Calculated properties

| Formula | Space group | System | Theory | Remark | Result |
|---|---|---|---|---|---|
| Ca2AlNbO6 | Fm-3m | - | r²SCAN | - | Poisson's ratio (Hill average) 0.249; longitudinal speed of sound in a polycrystal 8.905 km/s; transverse speed of sound in a polycrystal 5.146 km/s; elastic Debye temperature 758.5 K |
| C13H12N2O2 | P-1 | pressure: 2 GPa | rVV10 | - | lowest optical phonon at the zone centre (negative if imaginary) 64.42 cm⁻¹ |
| ScCuSSe | C2/m | - | HSE | - | theoretical band gap 1.79 eV |
| Pt3Fe4 | R3 | - | GGA-PBEsol | - | net moment 1.71 μB per atom |
| Au2Al2GeO6 | C2/m | - | SevenNet-l3i5 (machine-learned potential) | - | lowest optical phonon at the zone centre (negative if imaginary) 94.05 cm⁻¹ |
| Mo2Ag2CoAl3 | P4mm | - | SCAN | - | theoretical band gap 0.00 eV |
| LaCoPb | P4/nmm | - | TM | doubtful | volume 24.7 Å³ per atom |
| CuGeSiP3 | Cm | Cm ordering, 57% unlike pairs | LDA | doubtful: it includes the strain energy of another functional's geometry | energy of formation -0.12 eV per atom |
| CdSnSTe | Cm | - | PET-OMat-S (machine-learned potential) | - | energy of formation -0.35 eV per atom |
| Cr2OSBr2 | Pmmn | - | rVV10 | - | net moment 1.00 μB per atom |
| YHCl2 | P63/mmc | +1% uniaxial deformation along [1-100], cell otherwise fixed | r2SCAN+D3(BJ) | - | mean distance to the nearest neighbour 2.467 Å; shortest distance from Y to its first shell of neighbours 2.159 Å; longest distance from Y to its first shell of neighbours 2.172 Å |
| GeV5C5Sn | Pmm2 | - | r²SCAN | - | volume 13.7 Å³ per atom |
| ZrVN2 | P3m1 | (0001)-plane biaxial strain: +1% | r²SCAN | - | density of states within about 0.4 eV of the Fermi level 0.582 states/eV per atom; energy relative to the unstrained cell 2.691 meV/atom; mean in-plane stress, positive in tension 4.314 GPa |
| Sc2GeAt2 | R-3m | -3% biaxial strain in the (0001) plane, other dimensions held | OFR2 | - | density of states within about 0.2 eV of the Fermi level 0.169 states/eV per atom |
| HgPbTe2 | P-4m2 | - | r²SCAN | - | energy of formation -0.19 eV per atom |
| NaInO2 | R-3m | uniaxial strain ∥ [1-100]: -1.6% | SevenNet-l3i5 (machine-learned potential) | - | volume 12.9 Å³ per atom |
| Mg2Mn2S3Se | Cm | uniaxial strain ∥ [001]: +3% | HSE | - | theoretical band gap 2.98 eV |
| Ba2PdS | R-3m | constrained to the Ba2PdSe lattice | HSE | - | theoretical band gap 1.19 eV |
| C6Cl4O2 | P21/c | (001)-plane biaxial strain: -1.5% | DSH | - | theoretical band gap 4.30 eV |
| Sc2Si4O11 | P-1 | - | r2SCAN+D3(BJ) | - | mean electron mass 1.62 electron masses |
| NbCo2Al | P4/mmm | - | AM05 | - | density of states within about 0.2 eV of the Fermi level 0.718 states/eV per atom; mean Fermi velocity 3.894 10⁵ m/s |
| HOF | P212121 | - | HSE12 | - | theoretical smallest direct gap 7.217 eV |
| Ni3Pd2Al | C2/m | on the lattice of Ni3Cu2Al | LDA (VWN) | - | density of states within about 0.2 eV of the Fermi level 0.880 states/eV per atom |
| Sr2TiOsO6 | Fm-3m | - | SCAN+rVV10 | - | density of states within about 0.2 eV of the Fermi level 0.502 states/eV per atom |
| BaSbH | P1 | +1.5% biaxial strain in the (010) plane | GGA-PBEsol | - | volume 28.2 Å³ per atom |
| K2Ge2H4ICl | Pm | - | GGA-PBEsol | - | hole mass (harmonic mean over directions) 1.570 m_e |
| UPtPb | P-62m | - | PET-OMat-S (machine-learned potential) | - | shear modulus (Hill average) 23.29 GPa; Young's modulus (Hill average) 64.65 GPa; elastic constant C11 128.2 GPa; elastic constant C12 78.66 GPa; elastic constant C13 88.48 GPa; elastic constant C33 103.4 GPa |
| CaYAu2Sn2 | P-3m1 | - | HSE | - | volume 24.3 Å³ per atom |
| CuAl3P2Se2 | P-4m2 | - | HSE | - | energy of formation -0.77 eV per atom |
| Sr4Rh2Au2CN | I4/mmm | - | WC | - | theoretical band gap 0.00 eV |
| Cu2GeTe3 | Cm | - | GGA-PBEsol | - | volume 26.4 Å³ per atom |
| SrLa2SnO6 | R-3 | - | WC | - | energy of formation -2.96 eV per atom |